Computed values

RuIr [R-3m] by GGA-PBEsol -> a-axis length 2.684 angstrom, cell length c 13.18 angstrom, theoretical density 17.77 g/cm3, mean nearest-neighbour distance 2.684 angstrom
LaAuCdCu [No. 216], at 8 gigapascals by GGA-PBE -> density of states within about 0.2 eV of the Fermi energy 0.836 states/eV per atom, Fermi velocity averaged over the Fermi surface 4.688 10⁵ m/s
Co₂NiIn [No. 139], +2.4% equibiaxial strain in (001) by rVV10 -> atomic volume 13.5 Å³/atom
FePdCo₂ [No. 139], -1.2% equibiaxial strain in (001) by WC -> calculated E_gap 0.00 eV
CoCr₂O₄ [No. 216], -0.75% equibiaxial strain in (111) by PET-OMat-S (machine-learned potential) -> strain energy 1.244 meV per atom, average of the two in-plane principal stresses (tension taken as positive) -2.458 GPa
L12 Pt₃Sn [No. 221] by LDA -> density of states within about 0.2 eV of the Fermi energy 0.287 states/eV per atom, Fermi velocity averaged over the Fermi surface 3.193 10⁵ m/s
Sb₃As [No. 166], +1.5% equibiaxial strain in (0001) by LDA (remark: without LO-TO splitting) -> maximum zone-center phonon frequency (no LO-TO splitting) 170 cm⁻¹
CaBe₃O₈ [No. 148] by SevenNet-l3i5 (machine-learned potential) -> G_Hill 127.2 GPa, VRH Young's modulus 363.3 GPa, c11 1002 GPa, c12 706.3 GPa, c13 783.1 GPa, c33 1085 GPa